First-principles data

With r2SCAN+D3(BJ), we obtain for Au1 P1 S1 Se1 in P1 a ΔHf of -0.12 eV atom⁻¹.
Calculations on Br2 Cl4 Cs2 Hf1 in C2/m with DFT (LDA) (remark: doubtful: it includes the strain energy of another functional's geometry) yield a ΔHf of -2.13 eV atom⁻¹.
Calculations on In1 Se3 Y1 in P21/m with SOGGA (remark: doubtful: it includes the strain energy of another functional's geometry) yield a ΔHf of -1.12 eV atom⁻¹.
Calculations on Cd1 Pd4 Sc1 in F-43m with optB88-vdW (remark: doubtful: it includes the strain energy of another functional's geometry) yield a ΔHf of -0.57 eV atom⁻¹.
With vdW-DF-C09, we obtain for Bi1 Ga1 In3 P3 in Pmm2 (remark: doubtful: it includes the strain energy of another functional's geometry) a ΔHf of -0.08 eV atom⁻¹.
Calculations on Mo2 N5 Nb3 in P-6m2 with mBEEF yield a ΔHf of -0.82 eV atom⁻¹.
Calculations on Be2HgSSe2 in Cmc21 with vdW-DF3-opt2 yield a ΔHf of -0.67 eV atom⁻¹.
With DFT-PBEsol, we obtain for Ga1 Pt2 Y3 in P4/mmm a ΔHf of -0.98 eV atom⁻¹.
Calculations on Al8 Co1 Sc2 in P4/mmm with DFT-PBEsol yield a ΔHf of -0.49 eV atom⁻¹.
Calculations on Nb1 Si2 Ta2 Zr1 in I4mm with DFT-r2SCAN yield a ΔHf of -0.64 eV atom⁻¹.
With DFT-HSE06, we obtain for Ba2 O6 Sb1 Sc1 in Fm-3m a ΔHf of -2.77 eV atom⁻¹.
With DFT-r2SCAN, we obtain for N3 Nb1 W1 Zr1 in P-3m1 a ΔHf of -1.04 eV atom⁻¹.
With LAK, we obtain for BeOsGe in I4mm a ΔHf of -0.19 eV atom⁻¹.
Calculations on Mg6TeS5 in Cm with r2SCAN+D3(BJ) yield a ΔHf of -1.46 eV atom⁻¹.
Calculations on Al3 B1 N2 Sb2 in P3m1 with r2SCAN+SOC yield a ΔHf of -0.35 eV atom⁻¹.
Calculations on S3 Se3 Sn2 Zr1 in P3m1 with PET-OMAD-S+D3(BJ) (machine-learned potential) yield a ΔHf of -0.81 eV atom⁻¹.
With MACE-MPA-0+D3(BJ) (machine-learned potential), we obtain for Al4 Ba3 O9 in R-3m a ΔHf of -3.00 eV atom⁻¹.
Calculations on B1 C3 Hf3 in P4/mmm with MS-B86bl yield a ΔHf of -0.80 eV atom⁻¹.
With DFT-PBEsol, we obtain for Ba1 F1 S2 Y1 in P4/mmm a ΔHf of -2.69 eV atom⁻¹.
Calculations on Au1 Cu1 Sn1 in F-43m with DFT-PBEsol yield a ΔHf of -0.01 eV atom⁻¹.
With PET-OMAD-S (machine-learned potential), we obtain for Mg2 Pb2 Se3 Te1 in Cm a ΔHf of -0.77 eV atom⁻¹.
Calculations on B4 Sc1 V1 in P6/mmm with WC (remark: doubtful: it includes the strain energy of another functional's geometry) yield a ΔHf of -0.92 eV atom⁻¹.
Calculations on GaAl2As3 in Immm with WC (remark: doubtful: it includes the strain energy of another functional's geometry) yield a ΔHf of -0.18 eV atom⁻¹.
With MACE-MPA-0 (machine-learned potential), we obtain for Ba2 Bi1 La1 O6 in R-3 a ΔHf of -2.54 eV atom⁻¹.